Calculated properties

Ni grown pseudomorphically on the clean TaC(100) surface | RPBE (remark: the same calculation in r2SCAN+rVV10 missed its lab check on wetting) | layer 1 addition energy per atom, relative to the equilibrium bulk metal (negative: wets): 0.62 eV | energy cost per atom of growing monolayer 2 from strain-free bulk metal: 0.07 eV | energy cost per atom of growing monolayer 3 from strain-free bulk metal: 0.04 eV | γ(1 ML/substrate) − γ(bare substrate), with μ_metal = E_bulk: 1.00 J m-2 | monolayer binding energy per adatom, relative to atoms in vacuum, for the first ML (> 0 if bound): 3.52 eV
Co grown pseudomorphically on the clean TiN(100) surface | rev-vdW-DF2 (remark: the same calculation in r2SCAN+rVV10 missed its lab check on wetting) | layer 1 addition energy per atom, relative to the equilibrium bulk metal (negative: wets): 1.43 eV | energy cost per atom of growing monolayer 2 from strain-free bulk metal: -0.28 eV | energy cost per atom of growing monolayer 3 from strain-free bulk metal: 0.15 eV | γ(1 ML/substrate) − γ(bare substrate), with μ_metal = E_bulk: 2.57 J m-2 | monolayer binding energy per adatom, relative to atoms in vacuum, for the first ML (> 0 if bound): 3.74 eV
Ir grown pseudomorphically on Pt(110) | RPBE (remark: the same calculation in r2SCAN+rVV10 missed its lab check on wetting) | layer 1 addition energy per atom, relative to the equilibrium bulk metal (negative: wets): 0.68 eV | energy cost per atom of growing monolayer 2 from strain-free bulk metal: 0.05 eV | energy cost per atom of growing monolayer 3 from strain-free bulk metal: 0.14 eV | γ(1 ML/substrate) − γ(bare substrate), with μ_metal = E_bulk: 0.97 J m-2 | monolayer binding energy per adatom, relative to atoms in vacuum, for the first ML (> 0 if bound): 5.85 eV | overlayer-to-subsurface energy difference per atom, E_sub − E_surf, for the first ML capped by one substrate layer: -0.38 eV
Ti grown pseudomorphically on Pt(100) | rev-vdW-DF2 (remark: the same calculation in r2SCAN+rVV10 missed its lab check on wetting) | layer 1 addition energy per atom, relative to the equilibrium bulk metal (negative: wets): -0.95 eV | energy cost per atom of growing monolayer 2 from strain-free bulk metal: -0.28 eV | energy cost per atom of growing monolayer 3 from strain-free bulk metal: 0.04 eV | γ(1 ML/substrate) − γ(bare substrate), with μ_metal = E_bulk: -1.95 J m-2 | monolayer binding energy per adatom, relative to atoms in vacuum, for the first ML (> 0 if bound): 6.34 eV | overlayer-to-subsurface energy difference per atom, E_sub − E_surf, for the first ML capped by one substrate layer: -1.83 eV
pseudomorphic Ni/θ-TaN(0001) with a clean, Ta-terminated substrate | r2SCAN+rVV10 (remark: this method missed its lab check on wetting; the slab's magnetism may be an artefact) | layer 1 addition energy per atom, relative to the equilibrium bulk metal (negative: wets): -0.37 eV | energy cost per atom of growing monolayer 2 from strain-free bulk metal: 0.58 eV | energy cost per atom of growing monolayer 3 from strain-free bulk metal: 0.62 eV | γ(1 ML/substrate) − γ(bare substrate), with μ_metal = E_bulk: -0.79 J m-2 | monolayer binding energy per adatom, relative to atoms in vacuum, for the first ML (> 0 if bound): 5.22 eV
V grown pseudomorphically on Rh(111) | rev-vdW-DF2 (remark: the same calculation in r2SCAN+rVV10 missed its lab check on wetting) | layer 1 addition energy per atom, relative to the equilibrium bulk metal (negative: wets): -0.05 eV | energy cost per atom of growing monolayer 2 from strain-free bulk metal: -0.16 eV | energy cost per atom of growing monolayer 3 from strain-free bulk metal: 0.14 eV | γ(1 ML/substrate) − γ(bare substrate), with μ_metal = E_bulk: -0.12 J m-2 | overlayer-to-subsurface energy difference per atom, E_sub − E_surf, for the first ML capped by one substrate layer: -1.11 eV
V grown pseudomorphically on Ni(100) | rev-vdW-DF2 (remark: the same calculation in r2SCAN+rVV10 missed its lab check on wetting) | layer 1 addition energy per atom, relative to the equilibrium bulk metal (negative: wets): 0.09 eV | energy cost per atom of growing monolayer 2 from strain-free bulk metal: -0.21 eV | energy cost per atom of growing monolayer 3 from strain-free bulk metal: 0.17 eV | γ(1 ML/substrate) − γ(bare substrate), with μ_metal = E_bulk: 0.24 J m-2 | overlayer-to-subsurface energy difference per atom, E_sub − E_surf, for the first ML capped by one substrate layer: -0.63 eV
pseudomorphic V on bare TiC(100) | rev-vdW-DF2 (remark: the same calculation in r2SCAN+rVV10 missed its lab check on wetting) | layer 1 addition energy per atom, relative to the equilibrium bulk metal (negative: wets): 0.99 eV | energy cost per atom of growing monolayer 2 from strain-free bulk metal: -0.38 eV | energy cost per atom of growing monolayer 3 from strain-free bulk metal: -0.21 eV | γ(1 ML/substrate) − γ(bare substrate), with μ_metal = E_bulk: 1.69 J m-2
pseudomorphic Co on bare WC(0001), ending in W | DFT-PBEsol (remark: the same calculation in r2SCAN+rVV10 missed its lab check on wetting) | layer 1 addition energy per atom, relative to the equilibrium bulk metal (negative: wets): 0.10 eV | energy cost per atom of growing monolayer 2 from strain-free bulk metal: 0.54 eV | energy cost per atom of growing monolayer 3 from strain-free bulk metal: 0.50 eV | γ(1 ML/substrate) − γ(bare substrate), with μ_metal = E_bulk: 0.21 J m-2 | monolayer binding energy per adatom, relative to atoms in vacuum, for the first ML (> 0 if bound): 5.72 eV
pseudomorphic Ag on Zr(0001) | RPBE (remark: the same calculation in r2SCAN+rVV10 missed its lab check on wetting; the slab's magnetism may be an artefact) | layer 1 addition energy per atom, relative to the equilibrium bulk metal (negative: wets): -0.52 eV | energy cost per atom of growing monolayer 2 from strain-free bulk metal: 0.11 eV | energy cost per atom of growing monolayer 3 from strain-free bulk metal: 0.14 eV | γ(1 ML/substrate) − γ(bare substrate), with μ_metal = E_bulk: -0.91 J m-2 | monolayer binding energy per adatom, relative to atoms in vacuum, for the first ML (> 0 if bound): 2.54 eV | overlayer-to-subsurface energy difference per atom, E_sub − E_surf, for the first ML capped by one substrate layer: 0.86 eV
pseudomorphic Ir on Al(100) | rev-vdW-DF2 (remark: the same calculation in r2SCAN+rVV10 missed its lab check on wetting) | layer 1 addition energy per atom, relative to the equilibrium bulk metal (negative: wets): -0.10 eV | energy cost per atom of growing monolayer 2 from strain-free bulk metal: 0.71 eV | energy cost per atom of growing monolayer 3 from strain-free bulk metal: -0.10 eV | γ(1 ML/substrate) − γ(bare substrate), with μ_metal = E_bulk: -0.19 J m-2 | monolayer binding energy per adatom, relative to atoms in vacuum, for the first ML (> 0 if bound): 7.80 eV | overlayer-to-subsurface energy difference per atom, E_sub − E_surf, for the first ML capped by one substrate layer: -1.44 eV
Ir grown pseudomorphically on Ag(110) | r2SCAN+rVV10 (remark: this method missed its lab check on wetting) | layer 1 addition energy per atom, relative to the equilibrium bulk metal (negative: wets): 2.39 eV | energy cost per atom of growing monolayer 2 from strain-free bulk metal: -0.48 eV | γ(1 ML/substrate) − γ(bare substrate), with μ_metal = E_bulk: 3.26 J m-2 | monolayer binding energy per adatom, relative to atoms in vacuum, for the first ML (> 0 if bound): 5.19 eV | overlayer-to-subsurface energy difference per atom, E_sub − E_surf, for the first ML capped by one substrate layer: -0.76 eV
pseudomorphic Ta on Pd(100) | RPBE (remark: the same calculation in r2SCAN+rVV10 missed its lab check on wetting; the program warned about an electronic state; the slab's magnetism may be an artefact) | layer 1 addition energy per atom, relative to the equilibrium bulk metal (negative: wets): 0.36 eV | energy cost per atom of growing monolayer 2 from strain-free bulk metal: -0.36 eV | energy cost per atom of growing monolayer 3 from strain-free bulk metal: 0.31 eV | γ(1 ML/substrate) − γ(bare substrate), with μ_metal = E_bulk: 0.74 J m-2 | monolayer binding energy per adatom, relative to atoms in vacuum, for the first ML (> 0 if bound): 7.11 eV | overlayer-to-subsurface energy difference per atom, E_sub − E_surf, for the first ML capped by one substrate layer: -1.54 eV
Ag grown pseudomorphically on the clean (100) surface of cubic TaN | RPBE (remark: the same calculation in r2SCAN+rVV10 missed its lab check on wetting; depends on the slab's thickness, as the crystal is unstable; a soft, vacancy-free slab, unlike the real crystal; the slab's layers can slide, which moves energies by 0.2 eV) | layer 1 addition energy per atom, relative to the equilibrium bulk metal (negative: wets): 0.32 eV | energy cost per atom of growing monolayer 2 from strain-free bulk metal: 0.00 eV | γ(1 ML/substrate) − γ(bare substrate), with μ_metal = E_bulk: 0.54 J m-2 | monolayer binding energy per adatom, relative to atoms in vacuum, for the first ML (> 0 if bound): 1.69 eV
Re grown pseudomorphically on Cu(111) | DFT-PBEsol (remark: the same calculation in r2SCAN+rVV10 missed its lab check on wetting) | layer 1 addition energy per atom, relative to the equilibrium bulk metal (negative: wets): 1.14 eV | energy cost per atom of growing monolayer 2 from strain-free bulk metal: 0.70 eV | energy cost per atom of growing monolayer 3 from strain-free bulk metal: 0.68 eV | γ(1 ML/substrate) − γ(bare substrate), with μ_metal = E_bulk: 3.33 J m-2 | monolayer binding energy per adatom, relative to atoms in vacuum, for the first ML (> 0 if bound): 7.64 eV | overlayer-to-subsurface energy difference per atom, E_sub − E_surf, for the first ML capped by one substrate layer: -0.01 eV
Os grown pseudomorphically on the clean (100) surface of cubic TaN | DFT-PBEsol (remark: the same calculation in r2SCAN+rVV10 missed its lab check on wetting; depends on the slab's thickness, as the crystal is unstable; a layer relaxed to another structure in this method; a soft, vacancy-free slab, unlike the real crystal; the slab's layers can slide, which moves energies by 0.2 eV) | layer 1 addition energy per atom, relative to the equilibrium bulk metal (negative: wets): 1.95 eV | γ(1 ML/substrate) − γ(bare substrate), with μ_metal = E_bulk: 3.24 J m-2 | monolayer binding energy per adatom, relative to atoms in vacuum, for the first ML (> 0 if bound): 7.51 eV
pseudomorphic Rh on bare TiN(111), ending in Ti | rev-vdW-DF2 (remark: the same calculation in r2SCAN+rVV10 missed its lab check on wetting; the slab's magnetism may be an artefact) | layer 1 addition energy per atom, relative to the equilibrium bulk metal (negative: wets): -0.92 eV | energy cost per atom of growing monolayer 2 from strain-free bulk metal: 0.87 eV | energy cost per atom of growing monolayer 3 from strain-free bulk metal: 0.27 eV | γ(1 ML/substrate) − γ(bare substrate), with μ_metal = E_bulk: -1.91 J m-2 | monolayer binding energy per adatom, relative to atoms in vacuum, for the first ML (> 0 if bound): 7.03 eV
Cu grown pseudomorphically on Ag(111) | RPBE (remark: the same calculation in r2SCAN+rVV10 missed its lab check on wetting) | layer 1 addition energy per atom, relative to the equilibrium bulk metal (negative: wets): 0.51 eV | energy cost per atom of growing monolayer 2 from strain-free bulk metal: 0.18 eV | energy cost per atom of growing monolayer 3 from strain-free bulk metal: 0.20 eV | γ(1 ML/substrate) − γ(bare substrate), with μ_metal = E_bulk: 1.06 J m-2 | monolayer binding energy per adatom, relative to atoms in vacuum, for the first ML (> 0 if bound): 2.53 eV | overlayer-to-subsurface energy difference per atom, E_sub − E_surf, for the first ML capped by one substrate layer: -0.25 eV
Cu grown pseudomorphically on Al(111) | DFT-PBEsol (remark: the same calculation in r2SCAN+rVV10 missed its lab check on wetting) | layer 1 addition energy per atom, relative to the equilibrium bulk metal (negative: wets): 0.23 eV | energy cost per atom of growing monolayer 2 from strain-free bulk metal: 0.20 eV | energy cost per atom of growing monolayer 3 from strain-free bulk metal: 0.21 eV | γ(1 ML/substrate) − γ(bare substrate), with μ_metal = E_bulk: 0.52 J m-2 | monolayer binding energy per adatom, relative to atoms in vacuum, for the first ML (> 0 if bound): 3.85 eV | overlayer-to-subsurface energy difference per atom, E_sub − E_surf, for the first ML capped by one substrate layer: -0.35 eV
pseudomorphic silver on a bare WC (0001) surface terminated by tungsten | r2SCAN+rVV10 (remark: this method missed its lab check on wetting) | layer 1 addition energy per atom, relative to the equilibrium bulk metal (negative: wets): -0.34 eV | energy cost per atom of growing monolayer 2 from strain-free bulk metal: -0.10 eV | energy cost per atom of growing monolayer 3 from strain-free bulk metal: -0.08 eV | γ(1 ML/substrate) − γ(bare substrate), with μ_metal = E_bulk: -0.74 J m-2 | monolayer binding energy per adatom, relative to atoms in vacuum, for the first ML (> 0 if bound): 3.51 eV
Mg grown pseudomorphically on the clean ZrN(100) surface | rev-vdW-DF2 (remark: the same calculation in r2SCAN+rVV10 missed its lab check on wetting) | layer 1 addition energy per atom, relative to the equilibrium bulk metal (negative: wets): -0.14 eV | energy cost per atom of growing monolayer 2 from strain-free bulk metal: 0.02 eV | energy cost per atom of growing monolayer 3 from strain-free bulk metal: 0.03 eV | γ(1 ML/substrate) − γ(bare substrate), with μ_metal = E_bulk: -0.22 J m-2 | monolayer binding energy per adatom, relative to atoms in vacuum, for the first ML (> 0 if bound): 1.52 eV
Pt grown pseudomorphically on Ta(100) | DFT-PBEsol (remark: the same calculation in r2SCAN+rVV10 missed its lab check on wetting) | layer 1 addition energy per atom, relative to the equilibrium bulk metal (negative: wets): -1.69 eV | energy cost per atom of growing monolayer 2 from strain-free bulk metal: -0.06 eV | energy cost per atom of growing monolayer 3 from strain-free bulk metal: 0.34 eV | γ(1 ML/substrate) − γ(bare substrate), with μ_metal = E_bulk: -2.52 J m-2 | overlayer-to-subsurface energy difference per atom, E_sub − E_surf, for the first ML capped by one substrate layer: 1.10 eV
pseudomorphic Mg on O-terminated TiN(111) (1 ML O at the next N positions) | RPBE (remark: the same calculation in r2SCAN+rVV10 missed its lab check on wetting; an idealized termination) | layer 1 addition energy per atom, relative to the equilibrium bulk metal (negative: wets): -0.04 eV | energy cost per atom of growing monolayer 2 from strain-free bulk metal: 0.04 eV | energy cost per atom of growing monolayer 3 from strain-free bulk metal: 0.08 eV | γ(1 ML/substrate) − γ(bare substrate), with μ_metal = E_bulk: -0.08 J m-2 | monolayer binding energy per adatom, relative to atoms in vacuum, for the first ML (> 0 if bound): 1.37 eV
Cu grown pseudomorphically on the clean (100) surface of cubic TaN | RPBE (remark: the same calculation in r2SCAN+rVV10 missed its lab check on wetting; depends on the slab's thickness, as the crystal is unstable; includes a change of the substrate itself; a soft, vacancy-free slab, unlike the real crystal; the slab's layers can slide, which moves energies by 0.2 eV) | layer 1 addition energy per atom, relative to the equilibrium bulk metal (negative: wets): 0.66 eV | γ(1 ML/substrate) − γ(bare substrate), with μ_metal = E_bulk: 1.09 J m-2 | monolayer binding energy per adatom, relative to atoms in vacuum, for the first ML (> 0 if bound): 2.38 eV
Cu grown pseudomorphically on Fe(110) | DFT-PBEsol (remark: the same calculation in r2SCAN+rVV10 missed its lab check on wetting) | layer 1 addition energy per atom, relative to the equilibrium bulk metal (negative: wets): -0.17 eV | energy cost per atom of growing monolayer 2 from strain-free bulk metal: 0.00 eV | energy cost per atom of growing monolayer 3 from strain-free bulk metal: 0.04 eV | γ(1 ML/substrate) − γ(bare substrate), with μ_metal = E_bulk: -0.50 J m-2 | monolayer binding energy per adatom, relative to atoms in vacuum, for the first ML (> 0 if bound): 4.25 eV | overlayer-to-subsurface energy difference per atom, E_sub − E_surf, for the first ML capped by one substrate layer: 0.55 eV
pseudomorphic Ni on Pt(111) | RPBE (remark: the same calculation in r2SCAN+rVV10 missed its lab check on wetting) | layer 1 addition energy per atom, relative to the equilibrium bulk metal (negative: wets): 0.28 eV | energy cost per atom of growing monolayer 2 from strain-free bulk metal: 0.13 eV | energy cost per atom of growing monolayer 3 from strain-free bulk metal: 0.29 eV | γ(1 ML/substrate) − γ(bare substrate), with μ_metal = E_bulk: 0.66 J m-2 | monolayer binding energy per adatom, relative to atoms in vacuum, for the first ML (> 0 if bound): 3.85 eV | overlayer-to-subsurface energy difference per atom, E_sub − E_surf, for the first ML capped by one substrate layer: -0.61 eV
pseudomorphic Ti on W(110) | RPBE (remark: the same calculation in r2SCAN+rVV10 missed its lab check on wetting) | layer 1 addition energy per atom, relative to the equilibrium bulk metal (negative: wets): -0.63 eV | energy cost per atom of growing monolayer 2 from strain-free bulk metal: 0.09 eV | energy cost per atom of growing monolayer 3 from strain-free bulk metal: 0.09 eV | γ(1 ML/substrate) − γ(bare substrate), with μ_metal = E_bulk: -1.39 J m-2 | monolayer binding energy per adatom, relative to atoms in vacuum, for the first ML (> 0 if bound): 5.44 eV | overlayer-to-subsurface energy difference per atom, E_sub − E_surf, for the first ML capped by one substrate layer: 0.41 eV
pseudomorphic Ta on Os(0001) | r2SCAN+rVV10 (remark: this method missed its lab check on wetting) | layer 1 addition energy per atom, relative to the equilibrium bulk metal (negative: wets): 0.00 eV | energy cost per atom of growing monolayer 2 from strain-free bulk metal: 0.24 eV | energy cost per atom of growing monolayer 3 from strain-free bulk metal: 0.38 eV | γ(1 ML/substrate) − γ(bare substrate), with μ_metal = E_bulk: 0.01 J m-2 | monolayer binding energy per adatom, relative to atoms in vacuum, for the first ML (> 0 if bound): 8.30 eV | overlayer-to-subsurface energy difference per atom, E_sub − E_surf, for the first ML capped by one substrate layer: 0.07 eV
Ti grown pseudomorphically on Ru(0001) | RPBE (remark: the same calculation in r2SCAN+rVV10 missed its lab check on wetting) | layer 1 addition energy per atom, relative to the equilibrium bulk metal (negative: wets): -0.21 eV | energy cost per atom of growing monolayer 2 from strain-free bulk metal: 0.13 eV | energy cost per atom of growing monolayer 3 from strain-free bulk metal: 0.19 eV | γ(1 ML/substrate) − γ(bare substrate), with μ_metal = E_bulk: -0.52 J m-2 | monolayer binding energy per adatom, relative to atoms in vacuum, for the first ML (> 0 if bound): 5.02 eV | overlayer-to-subsurface energy difference per atom, E_sub − E_surf, for the first ML capped by one substrate layer: -0.43 eV
Al grown pseudomorphically on Rh(111) | rev-vdW-DF2 (remark: the same calculation in r2SCAN+rVV10 missed its lab check on wetting) | layer 1 addition energy per atom, relative to the equilibrium bulk metal (negative: wets): -1.02 eV | energy cost per atom of growing monolayer 2 from strain-free bulk metal: -0.15 eV | energy cost per atom of growing monolayer 3 from strain-free bulk metal: 0.13 eV | γ(1 ML/substrate) − γ(bare substrate), with μ_metal = E_bulk: -2.60 J m-2 | monolayer binding energy per adatom, relative to atoms in vacuum, for the first ML (> 0 if bound): 4.37 eV | overlayer-to-subsurface energy difference per atom, E_sub − E_surf, for the first ML capped by one substrate layer: -0.68 eV
Os grown pseudomorphically on Ir(111) | r2SCAN+rVV10 (remark: this method missed its lab check on wetting) | layer 1 addition energy per atom, relative to the equilibrium bulk metal (negative: wets): 0.38 eV | energy cost per atom of growing monolayer 2 from strain-free bulk metal: -0.13 eV | energy cost per atom of growing monolayer 3 from strain-free bulk metal: -0.01 eV | γ(1 ML/substrate) − γ(bare substrate), with μ_metal = E_bulk: 0.96 J m-2 | monolayer binding energy per adatom, relative to atoms in vacuum, for the first ML (> 0 if bound): 8.18 eV | overlayer-to-subsurface energy difference per atom, E_sub − E_surf, for the first ML capped by one substrate layer: -0.39 eV
V grown pseudomorphically on Os(0001) | r2SCAN+rVV10 (remark: this method missed its lab check on wetting) | layer 1 addition energy per atom, relative to the equilibrium bulk metal (negative: wets): -0.16 eV | energy cost per atom of growing monolayer 2 from strain-free bulk metal: -0.12 eV | energy cost per atom of growing monolayer 3 from strain-free bulk metal: 0.09 eV | γ(1 ML/substrate) − γ(bare substrate), with μ_metal = E_bulk: -0.39 J m-2 | monolayer binding energy per adatom, relative to atoms in vacuum, for the first ML (> 0 if bound): 5.07 eV | overlayer-to-subsurface energy difference per atom, E_sub − E_surf, for the first ML capped by one substrate layer: -0.37 eV